DFT results

| crystal | system | theory | remark | ΔBE(Zr 3d5/2) vs. the substrate peak [eV] |
|---|---|---|---|---|
| hydroxylated monoclinic ZrO2(-111) surface (4.5 bridging OH/nm²) | surface Zr atom (bonded to 6 O, and to O of the adsorbate; 1.3 Å below the adsorbate-free surface's top heavy atom) beside reacted SOCl2 (split into OS (on O and Zr), HCl (with H from the slab, on Zr) and Cl (on Zr)), surface concentration Γ = 0.75 nm⁻² | HSE06 ΔSCF on r²SCAN+rVV10 geometries | its lab check passed, but had no case like this; other products may be lower; less sure for a transition metal in a compound | 0.37 |